Calculated properties

crystal	symmetry	method	Sommerfeld coefficient γ (r2SCAN, SOC-corrected where applicable) [mJ/(mol K²)]	anisotropic Eliashberg T_c (r2SCAN, with any spin-orbit correction) [K]	EPC constant λ	T_c (iso. Eliashberg, r2SCAN, incl. any SOC correction) [K]	product λ⟨ω²⟩ of EPC constant and mean square phonon frequency in r2SCAN, with any SOC correction [meV²]	logarithmically averaged phonon energy ħω_log [meV]
ThHfN2	No. 166	Eliashberg theory (on r²SCAN's linear response, with PBEsol's spin-orbit correction)	3.03	0.0	0.286	0.0	479	29.5